We ran DFT-PBEsol on PtNiAu2 (P2/m) and found that its largest on-site spin moment is 0.181 μB.